non-crystalline Zn$_{15.4}$In$_{10.3}$Sn$_{9.4}$Mg$_{7.7}$O$_{57.3}$ was studied in r²SCAN+rVV10 (remark: a learned potential made the glass; this method failed its lab check; its conductivities tend to be low), where its κ$_{AF}$ at 100 K equals 0.432 W/mK, its κ$_{AF}$ at 150 K equals 0.572 W/mK, its κ$_{AF}$ at 200 K equals 0.670 W/mK, its κ$_{AF}$ at 250 K equals 0.737 W/mK, its κ$_{AF}$ at 400 K equals 0.840 W/mK and its κ$_{AF}$ at 500 K equals 0.871 W/mK.
non-crystalline Hf$_{23}$Sc$_{12.4}$O$_{64.6}$ was studied in r²SCAN+rVV10 (remark: a learned potential made the glass; this method failed its lab check; its conductivities tend to be low), where its κ$_{AF}$ at 100 K equals 0.405 W/mK, its κ$_{AF}$ at 150 K equals 0.576 W/mK, its κ$_{AF}$ at 200 K equals 0.705 W/mK, its κ$_{AF}$ at 250 K equals 0.798 W/mK, its κ$_{AF}$ at 400 K equals 0.944 W/mK and its κ$_{AF}$ at 500 K equals 0.988 W/mK.
Within r²SCAN+rVV10, non-crystalline Ta$_{16.8}$Si$_{13.7}$O$_{69.5}$ (remark: a learned potential made the glass; this method failed its lab check; its conductivities tend to be low) is found to have a κ$_{AF}$ at 100 K of 0.334 W/mK, a κ$_{AF}$ at 150 K of 0.443 W/mK, a κ$_{AF}$ at 200 K of 0.519 W/mK, a κ$_{AF}$ at 250 K of 0.576 W/mK, a κ$_{AF}$ at 400 K of 0.683 W/mK and a κ$_{AF}$ at 500 K of 0.723 W/mK.
Within r²SCAN+rVV10, amorphous As5Se95 (remark: a learned potential made the glass; this method failed its lab check; its conductivities tend to be low) is found to have a κ$_{AF}$ at 600 K of 0.135 W/mK.
Within r²SCAN+rVV10, non-crystalline Al$_{25}$Hf$_{7.4}$Nb$_{4.4}$O$_{63.2}$ (remark: a learned potential made the glass; this method failed its lab check; its conductivities tend to be low) is found to have a κ$_{AF}$ at 600 K of 1.37 W/mK.
Within r²SCAN+rVV10, amorphous Sn-In-Ga-O (cation ratio Sn:In:Ga = 52:26:22) (remark: a learned potential made the glass; this method failed its lab check; its conductivities tend to be low) is found to have a κ$_{AF}$ at 100 K of 0.436 W/mK, a κ$_{AF}$ at 150 K of 0.582 W/mK, a κ$_{AF}$ at 200 K of 0.684 W/mK, a κ$_{AF}$ at 250 K of 0.756 W/mK, a κ$_{AF}$ at 400 K of 0.868 W/mK and a κ$_{AF}$ at 500 K of 0.902 W/mK.
Within r²SCAN+rVV10, non-crystalline Zr$_{23.3}$Ti$_{10}$O$_{66.7}$ (remark: a learned potential made the glass; this method failed its lab check; its conductivities tend to be low) is found to have a κ$_{AF}$ at 600 K of 1.29 W/mK.
Within r²SCAN+rVV10, amorphous Si87Sr13 oxynitride with 67% N (remark: a learned potential made the glass; this method failed its lab check; its conductivities tend to be low) is found to have a κ$_{AF}$ at 600 K of 1.24 W/mK.
non-crystalline Nb$_{12.3}$La$_{12}$Hf$_{9}$O$_{66.7}$ was studied in r²SCAN+rVV10 (remark: a learned potential made the glass; this method failed its lab check; its conductivities tend to be low), where its κ$_{AF}$ at 100 K equals 0.390 W/mK, its κ$_{AF}$ at 150 K equals 0.525 W/mK, its κ$_{AF}$ at 200 K equals 0.624 W/mK, its κ$_{AF}$ at 250 K equals 0.695 W/mK, its κ$_{AF}$ at 400 K equals 0.810 W/mK and its κ$_{AF}$ at 500 K equals 0.846 W/mK.
non-crystalline Sn$_{21.4}$Ga$_{7.5}$Al$_{6.8}$O$_{64.3}$ was studied in r²SCAN+rVV10 (remark: a learned potential made the glass; this method failed its lab check; its conductivities tend to be low), where its κ$_{AF}$ at 100 K equals 0.427 W/mK, its κ$_{AF}$ at 150 K equals 0.587 W/mK, its κ$_{AF}$ at 200 K equals 0.702 W/mK, its κ$_{AF}$ at 250 K equals 0.785 W/mK, its κ$_{AF}$ at 400 K equals 0.919 W/mK and its κ$_{AF}$ at 500 K equals 0.961 W/mK.
Within r²SCAN+rVV10, non-crystalline Hf$_{16}$Al$_{8.7}$Zr$_{5.9}$Si$_{4.2}$O$_{65.2}$ (remark: a learned potential made the glass; this method failed its lab check; its conductivities tend to be low) is found to have a κ$_{AF}$ at 600 K of 1.04 W/mK.
amorphous Sn43Ga37Al13Zn7 oxide was studied in r²SCAN+rVV10 (remark: a learned potential made the glass; this method failed its lab check; its conductivities tend to be low), where its κ$_{AF}$ at 600 K equals 0.947 W/mK.
non-crystalline Hf$_{20.7}$Ti$_{8.9}$Ta$_{3.3}$O$_{67.2}$ was studied in r²SCAN+rVV10 (remark: a learned potential made the glass; this method failed its lab check; its conductivities tend to be low), where its κ$_{AF}$ at 100 K equals 0.392 W/mK, its κ$_{AF}$ at 150 K equals 0.557 W/mK, its κ$_{AF}$ at 200 K equals 0.685 W/mK, its κ$_{AF}$ at 250 K equals 0.781 W/mK, its κ$_{AF}$ at 400 K equals 0.939 W/mK and its κ$_{AF}$ at 500 K equals 0.989 W/mK.
Within r²SCAN+rVV10, non-crystalline Si$_{28.4}$P$_{4.2}$O$_{67.4}$ (remark: a learned potential made the glass; the cells have voids; this method failed its lab check; its conductivities tend to be low) is found to have a κ$_{AF}$ at 600 K of 1.04 W/mK.
non-crystalline GeSiSe (atomic ratio Ge:Si:Se = 29:32:39) was studied in r²SCAN+rVV10 (remark: a learned potential made the glass; this method failed its lab check; its conductivities tend to be low), where its κ$_{AF}$ at 600 K equals 0.235 W/mK.
non-crystalline In$_{23.2}$Zn$_{9}$Sn$_{5.3}$Ga$_{3.3}$O$_{59.3}$ was studied in r²SCAN+rVV10 (remark: a learned potential made the glass; this method failed its lab check; its conductivities tend to be low), where its κ$_{AF}$ at 100 K equals 0.446 W/mK, its κ$_{AF}$ at 150 K equals 0.582 W/mK, its κ$_{AF}$ at 200 K equals 0.676 W/mK, its κ$_{AF}$ at 250 K equals 0.739 W/mK, its κ$_{AF}$ at 400 K equals 0.835 W/mK and its κ$_{AF}$ at 500 K equals 0.863 W/mK.
Within r²SCAN+rVV10, amorphous Ge13Se57S30 (remark: a learned potential made the glass; this method failed its lab check; its conductivities tend to be low) is found to have a κ$_{AF}$ at 600 K of 0.127 W/mK.
Within r²SCAN+rVV10, amorphous Ta80Pb20 oxide (remark: a learned potential made the glass; this method failed its lab check; its conductivities tend to be low) is found to have a κ$_{AF}$ at 100 K of 0.310 W/mK, a κ$_{AF}$ at 150 K of 0.412 W/mK, a κ$_{AF}$ at 200 K of 0.486 W/mK, a κ$_{AF}$ at 250 K of 0.540 W/mK, a κ$_{AF}$ at 400 K of 0.632 W/mK and a κ$_{AF}$ at 500 K of 0.662 W/mK.
non-crystalline Si$_{19}$Ge$_{11.8}$Ca$_{3.8}$O$_{65.4}$ was studied in r²SCAN+rVV10 (remark: a learned potential made the glass; this method failed its lab check; its conductivities tend to be low), where its κ$_{AF}$ at 600 K equals 0.817 W/mK.
non-crystalline Y–Hf–O–N (21.8 at.% Y, 17.9 at.% Hf, 44 at.% O and 16.3 at.% N) was studied in r²SCAN+rVV10 (remark: a learned potential made the glass; this method failed its lab check; its conductivities tend to be low), where its κ$_{AF}$ at 600 K equals 0.934 W/mK.
non-crystalline SiNO (atomic ratio Si:N:O = 58:33:9, 2.595 g/cm3) was studied in r²SCAN+rVV10 (remark: a learned potential made the glass; this method failed its lab check; its conductivities tend to be low), where its κ$_{AF}$ at 100 K equals 0.417 W/mK, its κ$_{AF}$ at 150 K equals 0.616 W/mK, its κ$_{AF}$ at 200 K equals 0.751 W/mK, its κ$_{AF}$ at 250 K equals 0.843 W/mK, its κ$_{AF}$ at 400 K equals 0.984 W/mK and its κ$_{AF}$ at 500 K equals 1.03 W/mK.
amorphous Al55Si40B5 oxide was studied in r²SCAN+rVV10 (remark: a learned potential made the glass; this method failed its lab check; its conductivities tend to be low), where its κ$_{AF}$ at 600 K equals 1.26 W/mK.
Within r²SCAN+rVV10, non-crystalline Sn$_{26.6}$Ga$_{4.6}$Zn$_{4.3}$O$_{64.5}$ (remark: a learned potential made the glass; this method failed its lab check; its conductivities tend to be low) is found to have a κ$_{AF}$ at 600 K of 0.934 W/mK.
Within r²SCAN+rVV10, non-crystalline GeAsSbSe (atomic ratio Ge:As:Sb:Se = 6:6:13:75) (remark: a learned potential made the glass; this method failed its lab check; its conductivities tend to be low) is found to have a κ$_{AF}$ at 100 K of 0.129 W/mK, a κ$_{AF}$ at 150 K of 0.135 W/mK, a κ$_{AF}$ at 200 K of 0.138 W/mK, a κ$_{AF}$ at 250 K of 0.139 W/mK, a κ$_{AF}$ at 400 K of 0.140 W/mK and a κ$_{AF}$ at 500 K of 0.141 W/mK.
amorphous As5Se51S44 was studied in r²SCAN+rVV10 (remark: a learned potential made the glass; this method failed its lab check; its conductivities tend to be low), where its κ$_{AF}$ at 100 K equals 0.122 W/mK, its κ$_{AF}$ at 150 K equals 0.127 W/mK, its κ$_{AF}$ at 200 K equals 0.130 W/mK, its κ$_{AF}$ at 250 K equals 0.131 W/mK, its κ$_{AF}$ at 400 K equals 0.132 W/mK and its κ$_{AF}$ at 500 K equals 0.132 W/mK.
Within r²SCAN+rVV10, amorphous In72Sn28 oxide (remark: a learned potential made the glass; this method failed its lab check; its conductivities tend to be low) is found to have a κ$_{AF}$ at 600 K of 0.922 W/mK.
Within r²SCAN+rVV10, amorphous Hf53La38Zr9 oxide (remark: a learned potential made the glass; this method failed its lab check; its conductivities tend to be low) is found to have a κ$_{AF}$ at 600 K of 0.896 W/mK.
non-crystalline Ta$_{21.1}$La$_{10.4}$O$_{68.5}$ was studied in r²SCAN+rVV10 (remark: a learned potential made the glass; this method failed its lab check; its conductivities tend to be low), where its κ$_{AF}$ at 100 K equals 0.355 W/mK, its κ$_{AF}$ at 150 K equals 0.465 W/mK, its κ$_{AF}$ at 200 K equals 0.544 W/mK, its κ$_{AF}$ at 250 K equals 0.601 W/mK, its κ$_{AF}$ at 400 K equals 0.697 W/mK and its κ$_{AF}$ at 500 K equals 0.728 W/mK.
non-crystalline Al–O–N (44.4 at.% Al, 33.3 at.% O and 22.2 at.% N) was studied in r²SCAN+rVV10 (remark: a learned potential made the glass; this method failed its lab check; its conductivities tend to be low), where its κ$_{AF}$ at 600 K equals 1.94 W/mK.
non-crystalline PTeSe$_{8}$ was studied in r²SCAN+rVV10 (remark: a learned potential made the glass; this method failed its lab check; its conductivities tend to be low), where its κ$_{AF}$ at 600 K equals 0.133 W/mK.
non-crystalline Si$_{16.6}$P$_{8.6}$B$_{8}$O$_{66.8}$ was studied in r²SCAN+rVV10 (remark: a learned potential made the glass; the cells have voids; this method failed its lab check; its conductivities tend to be low), where its κ$_{AF}$ at 600 K equals 0.936 W/mK.
Within r²SCAN+rVV10, non-crystalline Si–Ca–O–N (32.5 at.% Si, 3.2 at.% Ca, 56.6 at.% O and 7.7 at.% N) (remark: a learned potential made the glass; the cells have voids; this method failed its lab check; its conductivities tend to be low) is found to have a κ$_{AF}$ at 600 K of 1.11 W/mK.